Calculated properties

quartz (SiO₂) in P3₂21, No. 154, substitutional Os on the Si site, charge +1, spin 1/2, about C2 symmetry, nucleus: O with 1 Si at 1.67 Å and 1 Os at 1.80 Å, 1.8 Å from the atom with the most spin, mean of 2 alike / HSE06 / ¹⁷O isotropic hyperfine coupling constant: -4.82 MHz / anisotropic ¹⁷O hyperfine coupling constant b (A∥ = a + 2b): -15.1 MHz / quadrupolar coupling constant χ of oxygen-17: -5.38 MHz / EFG asymmetry parameter η: 0.31 / ∫(ρ↑ − ρ↓) dV over the atom's Voronoi cell: 0.080 electrons / site-projected net spin of s character (PAW sphere): 0.001 electrons
monoclinic HfO2 in P21/c, Fe on Hf's site, charge -1, spin 5/2, about C1 symmetry, nucleus: O with 2 Hf at 2.02 to 2.03 Å and 1 Fe at 2.06 Å, 2.06 Å from the atom with the most spin / PBEsol on HSE06 geometries / ¹⁷O isotropic hyperfine coupling constant: -10.7 MHz / anisotropic ¹⁷O hyperfine coupling constant b (A∥ = a + 2b): -3.63 MHz / quadrupolar coupling constant χ of oxygen-17: -1.19 MHz / ∫(ρ↑ − ρ↓) dV over the atom's Voronoi cell: 0.145 electrons
cubic In₂O₃, substitutional Sn on the In site adjacent to an In monovacancy, charge -1, spin 1/2, on the In site with 6 O at a mean 2.18 Å and the In site with 6 O at a mean 2.19 Å, about C1 symmetry, nucleus: O with 4 In at 2.17 to 2.26 Å, 2.73 Å from the atom with the most spin / HSE06 (remark: this charge is never the stable one) / ¹⁷O isotropic hyperfine coupling constant: -4.82 MHz / anisotropic ¹⁷O hyperfine coupling constant b (A∥ = a + 2b): -8.68 MHz / quadrupolar coupling constant χ of oxygen-17: 1.99 MHz / EFG asymmetry parameter η: 0.75 / ∫(ρ↑ − ρ↓) dV over the atom's Voronoi cell: 0.046 electrons / site-projected net spin of s character (PAW sphere): 0.001 electrons
monoclinic ZrO2 in P21/c, Ti on Zr's site, charge -2, spin 1, about C1 symmetry, nucleus: O with 3 Zr at 2.12 to 2.18 Å and 1 Ti at 2.35 Å, 2.35 Å from the atom with the most spin / HSE06 / ¹⁷O isotropic hyperfine coupling constant: 0.80 MHz / anisotropic ¹⁷O hyperfine coupling constant b (A∥ = a + 2b): 0.70 MHz / quadrupolar coupling constant χ of oxygen-17: 0.85 MHz / EFG asymmetry parameter η: 0.76 / ∫(ρ↑ − ρ↓) dV over the atom's Voronoi cell: 0.031 electrons / p-orbital spin population in the atom's PAW sphere: 0.003 electrons
β-Ga₂O₃, substitutional Ge on the Ga site adjacent to a Ga monovacancy, charge -1, spin 1/2, on the Ga site with 4 O at a mean 1.84 Å and the Ga site with 4 O at a mean 1.84 Å, about Cs symmetry, nucleus: O with 4 Ga at 1.87 to 2.12 Å, 2.56 Å from the atom with the most spin, mean of 2 alike / DD-PBE0 on HSE06 geometries (remark: this charge is never the stable one) / ¹⁷O isotropic hyperfine coupling constant: -7.30 MHz / anisotropic ¹⁷O hyperfine coupling constant b (A∥ = a + 2b): -7.30 MHz / quadrupolar coupling constant χ of oxygen-17: -2.29 MHz / ∫(ρ↑ − ρ↓) dV over the atom's Voronoi cell: 0.038 electrons
zincite (ZnO), substitutional Ag on the Zn site, charge 0, spin 1/2, about C3v symmetry, nucleus: O with 4 Zn at 1.98 to 2.00 Å, 3.17 Å from the atom with the most spin / HSE06 / ¹⁷O isotropic hyperfine coupling constant: -4.37 MHz / anisotropic ¹⁷O hyperfine coupling constant b (A∥ = a + 2b): -0.95 MHz / quadrupolar coupling constant χ of oxygen-17: 0.04 MHz / ∫(ρ↑ − ρ↓) dV over the atom's Voronoi cell: 0.006 electrons / site-projected net spin of s character (PAW sphere): 0.001 electrons / p-orbital spin population in the atom's PAW sphere: 0.004 electrons
ordered Hf₀.₅Zr₀.₅O₂ in Pc, No. 7, O self-interstitial, polar orthorhombic phase, Hf and Zr in alternate (001) planes, charge +1, spin 1/2, about C1 symmetry, nucleus: O with 1 O at 1.31 Å, 2 Zr at 2.15 to 2.22 Å and 1 Hf at 2.86 Å, part of the defect, 1.31 Å from the atom with the most spin / DD-PBE0 on HSE06 geometries (remark: this charge is never the stable one) / ¹⁷O isotropic hyperfine coupling constant: -27.8 MHz / anisotropic ¹⁷O hyperfine coupling constant b (A∥ = a + 2b): -65.1 MHz / quadrupolar coupling constant χ of oxygen-17: -14.3 MHz / ∫(ρ↑ − ρ↓) dV over the atom's Voronoi cell: 0.358 electrons
MgO in Fm-3m, B on Mg's site, charge 0, spin 1/2, about C3v symmetry, nucleus: O with 1 B at 1.53 Å and 5 Mg at 2.09 to 2.38 Å, 1.53 Å from the atom with the most spin, mean of 3 alike / DD-PBE0 on HSE06 geometries / ¹⁷O isotropic hyperfine coupling constant: -59.8 MHz / anisotropic ¹⁷O hyperfine coupling constant b (A∥ = a + 2b): -6.27 MHz / quadrupolar coupling constant χ of oxygen-17: -4.32 MHz / ∫(ρ↑ − ρ↓) dV over the atom's Voronoi cell: 0.044 electrons
InGaZnO₄ in P2/m, No. 10, substitutional Mg on the Zn site adjacent to F in an interstitial position, Ga and Zn ordered in rows, charge 0, spin 1/2, about C1 symmetry, nucleus: O with 1 Ga at 1.88 Å and 2 Zn at 1.97 to 2.02 Å, 2.27 Å from the atom with the most spin / PBEsol on HSE06 geometries (remark: a lower, rearranged state exists) / ¹⁷O isotropic hyperfine coupling constant: -54.2 MHz / anisotropic ¹⁷O hyperfine coupling constant b (A∥ = a + 2b): -51.1 MHz / quadrupolar coupling constant χ of oxygen-17: -4.07 MHz / ∫(ρ↑ − ρ↓) dV over the atom's Voronoi cell: 0.322 electrons
hexagonal GeO₂, O monovacancy, charge +1, spin 1/2, about C1 symmetry, nucleus: O with 2 Ge at 1.74 to 1.76 Å, 1.76 Å from the atom with the most spin / HSE06 (remark: this charge is never the stable one) / ¹⁷O isotropic hyperfine coupling constant: -80.3 MHz / anisotropic ¹⁷O hyperfine coupling constant b (A∥ = a + 2b): -12.1 MHz / quadrupolar coupling constant χ of oxygen-17: -7.73 MHz / EFG asymmetry parameter η: 0.46 / ∫(ρ↑ − ρ↓) dV over the atom's Voronoi cell: 0.075 electrons / site-projected net spin of s character (PAW sphere): 0.009 electrons
anatase (TiO₂), substitutional Cu on the Ti site, charge 0, spin 3/2, about C2v symmetry, nucleus: O with 3 Ti at 1.92 to 2.00 Å, 3.83 Å from the atom with the most spin, mean of 4 alike / r²SCAN on HSE06 geometries (remark: a lower, rearranged state exists; in a test radical the isotropic part was over 25% off the all-electron value) / ¹⁷O isotropic hyperfine coupling constant: -3.43 MHz / anisotropic ¹⁷O hyperfine coupling constant b (A∥ = a + 2b): -2.70 MHz
alpha-Al2O3 in R-3c, Mg on Al's site next to a vacancy of O, charge 0, spin 1/2, about C1 symmetry, nucleus: O with 4 Al at 1.87 to 1.99 Å, 1.94 Å from the atom with the most spin / r²SCAN on HSE06 geometries (remark: in a test radical the isotropic part was over 25% off the all-electron value) / ¹⁷O isotropic hyperfine coupling constant: -20.1 MHz / anisotropic ¹⁷O hyperfine coupling constant b (A∥ = a + 2b): -4.93 MHz
4H-SiC in P6₃mc, No. 186, substitutional O on the C site adjacent to substitutional O on the C site, 4H polytype, charge +1, spin 1/2, on the hexagonal site of C and the hexagonal site of C, about C1 symmetry, nucleus: O with 2 Si at 1.68 to 1.71 Å, part of the defect, 2.32 Å from the atom with the most spin / r²SCAN on HSE06 geometries (remark: this charge is never the stable one; in a test radical the isotropic part was over 25% off the all-electron value) / ¹⁷O isotropic hyperfine coupling constant: -80.2 MHz / anisotropic ¹⁷O hyperfine coupling constant b (A∥ = a + 2b): -9.95 MHz
tetragonal SrTiO₃ in I4/mcm, No. 140, oxygen–strontium divacancy, charge +1, spin 1/2, on the O site with 4 Sr and 2 Ti at a mean 2.49 Å, about C1 symmetry, nucleus: O with 2 Ti at 1.93 to 2.30 Å and 3 Sr at 2.58 to 2.94 Å, with the most spin, mean of 2 alike / PBEsol on HSE06 geometries (remark: this charge is never the stable one; some of the distortion may be the host's own) / ¹⁷O isotropic hyperfine coupling constant: -25.9 MHz / anisotropic ¹⁷O hyperfine coupling constant b (A∥ = a + 2b): -58.5 MHz / quadrupolar coupling constant χ of oxygen-17: -5.33 MHz / ∫(ρ↑ − ρ↓) dV over the atom's Voronoi cell: 0.388 electrons